LaAgP2Se6 (P-31c)
functional: r2SCAN+rVV10
electron affinity of an isolated layer: 4.25 eV
monolayer thickness excluding van der Waals radii: 3.62 Å
relaxation strain of the exfoliated layer: 0.0 %
interlayer d-spacing of the bulk: 6.86 Å
shortest interlayer contact distance d_min: 3.76 Å

BiOCl (P4/nmm)
functional: r2SCAN+rVV10
electron affinity of an isolated layer: 4.52 eV
monolayer thickness excluding van der Waals radii: 5.31 Å
relaxation strain of the exfoliated layer: -0.9 %
interlayer d-spacing of the bulk: 7.38 Å
shortest interlayer contact distance d_min: 3.52 Å

Sn2GeI6 (P-31m)
functional: r2SCAN+rVV10
electron affinity of an isolated layer: 3.68 eV
monolayer thickness excluding van der Waals radii: 3.64 Å
relaxation strain of the exfoliated layer: 0.0 %
interlayer d-spacing of the bulk: 7.00 Å
shortest interlayer contact distance d_min: 4.14 Å

CaBiBS4 (C2/m)
functional: r2SCAN+rVV10
electron affinity of an isolated layer: 3.75 eV
monolayer thickness excluding van der Waals radii: 6.15 Å
interlayer d-spacing of the bulk: 8.13 Å
shortest interlayer contact distance d_min: 3.48 Å

Bi4As2S3 (P-3m1)
functional: r2SCAN+rVV10
electron affinity of an isolated layer: 5.23 eV
monolayer thickness excluding van der Waals radii: 13.61 Å
relaxation strain of the exfoliated layer: -0.2 %
interlayer d-spacing of the bulk: 16.24 Å
shortest interlayer contact distance d_min: 3.57 Å

InGeSe3 (P-31m)
functional: r2SCAN+rVV10
electron affinity of an isolated layer: 4.46 eV
monolayer thickness excluding van der Waals radii: 3.55 Å
relaxation strain of the exfoliated layer: 0.0 %
interlayer d-spacing of the bulk: 6.79 Å
shortest interlayer contact distance d_min: 3.82 Å

calcium iodide (CaI2) (P-3m1)
functional: r2SCAN+rVV10
electron affinity of an isolated layer: 2.71 eV
monolayer thickness excluding van der Waals radii: 3.55 Å
relaxation strain of the exfoliated layer: 0.0 %
interlayer d-spacing of the bulk: 6.97 Å
shortest interlayer contact distance d_min: 4.29 Å

Gd2SiI2 (P-3m1)
functional: r2SCAN+rVV10
electron affinity of an isolated layer: 4.54 eV
monolayer thickness excluding van der Waals radii: 7.20 Å
relaxation strain of the exfoliated layer: 0.0 %
interlayer d-spacing of the bulk: 10.66 Å
shortest interlayer contact distance d_min: 4.24 Å